Simulation summary

formula & symmetry & system & functional & lowest zone-center optical phonon frequency (negative if imaginary) [cm⁻¹] \\
\hline
La₄BiAsSb₂ & P2/m & - & r²SCAN & 59.46 \\
CaLaAuCu & P3m1 & - & HSE & 54.58 \\
2H-CrS₂ & - & +5.4% shear strain between [11-20] and [0001] & rVV10 & 15.77 \\
NbAsP & C2/m & +3.6% shear strain between [001] and [010] & SevenNet-0 (machine-learned potential) & 87.89 \\
Sr4Te3 & R-3m & +2% uniaxial strain along [11-20], other dimensions held & r²SCAN & 36.67 \\
Mg₃Pt₂Au & P4/mmm & +1.5% biaxial strain in the (110) plane & HSE & 53.36 \\
Mg₆Ga₂N & Fm3̄m & - & GGA-PBEsol & 79.37 \\
Mg₂YPd₂ & I4/mmm & - & GGA-PBEsol & 94.03 \\